Calculated properties

wurtzite zinc oxide, vanadium at the zinc position by r2SCAN with HSE06 band edges (remark: an unsure finite-size correction; such peaks were too low in GaN; this method missed its lab check on levels) => PL band maximum ħω_max for radiative capture of a CBM electron in charge state +3 0.68 eV
CH3CCH2* dissociation to CH2CCH2* + H* on the NiSi(111) surface exposing both Ni and Si by RPBE//rev-vdW-DF2 (remark: not checked against measurements) => reaction energy with each species adsorbed separately 0.36 eV
amorphous SiO2 carrying 2.1 O-bound trimethylsilyl groups and 2.1 OH on each square nanometer, etch step (*O)3Si(OH) + HF(g) → (*O)2SiF(OH) + *OH (HF breaking the Si-O back bond), at the Si that starts bonded to O at 1.60, O at 1.61, O at 1.62 and O at 1.65 Å, whose 1.60 Å bond breaks, 1.45 nm² cell by rev-vdW-DF2//r2SCAN+rVV10 (remark: not checked against measurements; one patch of a glass that a learned potential made; one site of one small amorphous model) => adsorption energy ΔE_ads of the unreacted species (more negative = more strongly bound) -0.44 eV, ΔE_rxn from isolated reactants to product 0.55 eV, ΔEr for the best of the sites examined (separated reactants to product) -0.61 eV
gaseous BHCl2 by PBE0-D3(BJ) => B-Cl bond length 1.73 angstrom, B-H bond length 1.19 angstrom
amorphous InGaZnO4 of low density (4.75 g/cm³), O atom (neighbours In at 2.06 Å (which has 3 O), Ga at 2.12 Å (5 O), In at 2.15 Å (6 O), In at 2.34 Å (5 O); 3.04 Å from the defect) at an O vacancy (charge +1; the missing O was bonded to 1 In, 1 Ga and 1 Zn; nearest metals In at 1.8 Å, Zn at 2.0 Å, Ga at 2.8 Å, In at 3.6 Å and Zn at 4.0 Å) by HSE06 on r2SCAN geometries (remark: a learned potential made the glass; this form is never the stable one in HSE06) => atomic s spin population ρs in the PAW sphere 0.004 electrons, p spin population ρp inside the atom's PAW sphere 0.065 electrons
θ-tantalum nitride (P-6m2), diffusion of nitrogen-site fluorine via nitrogen vacancies, path: the lowest for long-range travel within one plane by DFT (PBEsol) (remark: a doubtful electronic state; not checked against measurements) => diffusion barrier 3.21 eV
Fe_W+V_S defect complex in free-standing 2H-WS2 single layer by r2SCAN+rVV10 + SOC (remark: such values missed their lab check) => trap level Et − Ev (-/2-) 2.21 eV, trap depth Ec − Et (-/2-) -0.50 eV, (-1/-2) charge transition level relative to the vacuum level -3.51 eV
N-doped rutile TiO2 with 1 N replacing O and 1 interstitial H per 16 formula units, lowest arrangement found, stress-free, space group Cm, the ideal rutile cell's axes a ≤ b by r2SCAN+rVV10 (remark: not checked against measurements; the rutile cell can't hold a distortion that may lower it; undoped rutile TiO2 comes out much too soft; includes local shifts around the defects) => mean Ti polar displacement along the a axis 0.041 angstrom, b component of the average Ti polar displacement 0.020 angstrom, site-averaged Ti polar displacement δc 0.000 angstrom
orthorhombic HfAl (Cmcm), stoichiometric crystal by r2SCAN + transition-state theory with r2SCAN vibrations (remark: this method missed its lab check on diffusion in compounds; a lower path may exist) => activation energy for net-transport (non-tracer) diffusion of whole formula units along the c axis at 300 °C 4.32 eV, common logarithm of the c-axis net-transport diffusivity (not the tracer value) of whole formula units in cm²/s at 100 °C -59.1, common logarithm of the c-axis net-transport diffusivity (not the tracer value) of whole formula units in cm²/s at 300 °C -38.8, common logarithm of the c-axis net-transport diffusivity (not the tracer value) of whole formula units in cm²/s at 400 °C -33.2, pre-exponential factor of the net-transport (non-tracer) diffusion coefficient of whole formula units along the c axis 0.1 cm²/s, activation volume of the effective mass-transport diffusion coefficient of complete formula units, non-tracer, ∥ c 0.69 atomic volumes
acid hydrolysis of the Si–N bond in the silicon nitride cluster model Si(NH2)(OH)2-NH2 by H3O⁺ in aqueous solution, 3 further explicit waters, etchant at 1 mol/L, an alternative to the lowest path found, associative path by ωB97M-V/SMD//B3LYP-D4 (remark: this method missed its lab check; ωB97M-V's Si-N barriers are far below those from measured etch rates) => Gibbs free energy barrier at 25 °C (largest rise from the reactants or any preceding minimum) 29.2 kJ mol⁻¹
process e⁻ + Ge(SiCl3)Cl3 → GeCl3 + SiCl3⁻ (dissociative attachment, gas phase) by r2SCAN-D4//ωB97X-D3(BJ) (remark: not checked against measurements) => thermodynamic threshold (T = 0 K) -0.02 eV
a single Ru adatom at an A step (with a square microfacet), with Ti in every third site of its edge, of Ru(0001) by transition-state theory on RPBE with PBEsol's prefactor (remark: the same calculation in r2SCAN+rVV10 missed its lab check on barriers; the adatom is metastable, as it's lower once it enters or rearranges the surface; the added element's arrangement is assumed) => intralayer hop rate per path on the terrace, 25 °C 3.0 s⁻¹, intralayer hop rate per path on the terrace, 100 °C 800 s⁻¹, intralayer hop rate per path on the terrace, 250 °C 460000 s⁻¹, intralayer hop rate per path on the terrace, 400 °C 1.5e+07 s⁻¹